DFT results

1. Ga2 Li1 Sc2 (P4/mbm): GAM (remark: doubtful: it relaxed to a cell whose proportions differ from the given one's by over 8%) ΔE_f -0.30 eV atom⁻¹